DFT results

formula & space group & functional & cell volume per atom [Å³ per atom] \\
\hline
zincblende beryllium selenide & - & WC & 17 \\
hexagonal LuVN2 & P63/mmc, hexagonal & HSE & 10 \\